rhombohedral KBiO2 (space group R-3m) by LDA → hole mass (harmonic mean over directions) 2.224 m_e
hexagonal TiSiC2 (space group P6_3mc), strained +2.25% in shear between [1-100] and [0001] by PBE → hole mass (harmonic mean over directions) 0.615 m_e, energy relative to the unstrained cell 1.007 meV/atom, shear stress 1.212 GPa